Simulation summary

1. AlF3 bulk in R-3c, etch reaction AlF3(s) + NH3(g) → AlF3(NH3)(g): RPBE//r2SCAN+rVV10 (remark: only r2SCAN+rVV10 has a lab check's verdict) ΔE_overall per atom removed 0.32 eV
2. cleavage of the Si–N bond in the silicon nitride model cluster Si(NHSiH3)2F-NHSiH3 by aqueous OH⁻ in the presence of N(CH3)4⁺, 1 M pre-complexed etchant, +3 explicit H2O, associative route: PBE0-D3(BJ)/SMD//B3LYP-D4 (remark: this method missed its lab check; the change with temperature is unreliable; ωB97M-V's Si-N barriers are far below those from measured etch rates) common logarithm of the transition-state theory (TST) rate per bond per second with 1 molar pre-associated etchant at 80 °C 5.7
3. gas-phase dissociation AlMe(Me-amd) → Al(Me-amd) + CH3, Me-amd: N,N'-dimethylacetamidinato: PBE0-D3(BJ)//ωB97X-D3(BJ) (remark: not checked against measurements) BDE(0 K) 2.13 eV
4. gas-phase reaction ZnMe(OEt) → ZnMe + OEt: a collision-limit estimate on PBE0-D3(BJ) (remark: not checked against measurements) log10(k∞,max/s⁻¹) at 200 °C -19.6, log10(k∞,max/s⁻¹) at 300 °C -13.0, log10(k∞,max/s⁻¹) at 400 °C -8.3